DFT-r2SCAN predicts that tetragonal La2Ni4GaP3 (space group P-4m2) has a Bader partial charge averaged over La sites of 1.54 e, a Bader partial charge averaged over Ni sites of -0.16 e, a Bader partial charge averaged over Ga sites of 0.15 e and a Bader partial charge averaged over P sites of -0.86 e.
DFT-r2SCAN predicts that monoclinic Fe3Ir (space group P2/m) has an ε′(633 nm) of -6.1 and an imaginary part of the dielectric constant at a wavelength of 633 nm of 22.